Calculated properties

monoclinic Ge$_2$TeS$_2$ (space group Cc, #9) / r²SCAN + SOC / thermoelectric power of the undoped crystal at 900 K: -20 μV/K